First-principles data

Cs2TlH3F6 in C2/m was studied in optPBE-vdW (remark: doubtful), where its electron band mass equals 3.01 m_e.

Within MVS, substitutional hafnium on the calcium site in Ca$_{2}$SnO$_{4}$ in Pbam (1 of 8 replaced) is found to have a calculated largest E$_{g}$ near the Fermi energy of 2.200 eV and a calculated energy gap between occupied and unoccupied states of 0.980 eV. When undoped Ca2SnO4 (Pbam) is measured, the band gap is 5.05 eV.